r2SCAN on HSE06 geometries gives cobalt substituting for silicon in orthorhombic Si₂N₂O (Cmc2₁) (0 charge state, S = 5/2, symmetry close to C1) a spin population summed over all Co atoms of 3.08 electrons, a spin population summed over all N atoms of 1.44 electrons, a spin population summed over all O atoms of 0.35 electrons and a spin population summed over all Si atoms of 0.12 electrons.